Simulation summary

The band of the Si-O stretch of OH bonded to Si (mixed with the bend of OH bonded to Si; motion of the slab's own bonds; 7 modes per cell) at the reacting site before the step O-SiMe3* + Al2Me6 → O-Al2Me5* + SiMe4 (earlier: SiMe3(NMe2) binds at O-H and loses NMe2 as HNMe2) on Q³ α-cristobalite SiO2(101) surface (4.9 SiOH nm⁻²) (1.6 nm² per periodic cell) was studied in r²SCAN+rVV10, where its d_avg of the bonds involved in the stretching mode equals 1.631 Å, its axial component of the bond's Cartesian interatomic force constant equals 26.2 eV/Å² and its share of the assigned vibration in the band equals 58 %.